Simulation summary

compound	space group	case	theory	remark	result
CuInGa₃	P2₁/m	-	DFT (r2SCAN)	-	min. internuclear distance 2.472 Å
BaMgAu₂	R-3m	(11-20) face, d_slab = 14.1 Å	hybrid DFT (HSE06)	doubtful: it includes the strain energy of another functional's geometry	surface energy σ 0.65 J/m²
fluorite-type radium fluoride	-	(110) face, d_slab = 9.0 Å	HSEsol	-	calculated minimum direct band gap 6.938 eV
In2Se5	I4/m	(100) surface, 7.3 Å film	BLYP+D3	-	ionization potential (IP) 5.50 eV
Al3BP3As	Pmm2	-	DFT (PBEsol)	-	formation energy -0.31 eV/atom
SnIn₂GeP₄	Fmm2	neutral Ge vacancy, periodic cell with 32 atoms	r²SCAN+D3(BJ)-ATM	-	D(E) averaged from about 0.4 eV below to about 0.4 eV above E_F 0.130 states/eV per atom
AgZnGa	I4mm	Al substituting for Zn, 1 in 9	DFT (LDA)	-	D(E) averaged from about 0.4 eV below to about 0.4 eV above E_F 0.246 states/eV per atom
Ir₂CoZn	R3m	-	DFT (PBEsol)	-	lattice parameter a 2.690 Å; unit cell dimension c 25.08 Å; theoretical density 16.12 g cm⁻³; ⟨d_NN⟩ 2.578 Å; min. internuclear distance 2.553 Å
Pd5AgSn3	P63/mcm	(10-10) surface, 13.7 Å film	hybrid DFT (HSE06)	doubtful	D(E) averaged from about 0.2 eV below to about 0.2 eV above E_F 0.295 states/eV per atom
Zr2PdSe6	C2/m	(001) surface, 10.1 Å film	DFT (PBEsol)	-	surface energy σ 0.78 J/m²
In2Ga2Se3Te	Pm	sheet, 1 layer	vdW-DF2	-	calculated energy gap 0.82 eV
NaBa₄B₃N₆	Im-3m	neutral Ba self-interstitial, pure-element reservoirs, 28-atom supercell	hybrid DFT (HSE06)	doubtful: it includes the strain energy of another functional's geometry	ΔE_f 5.73 eV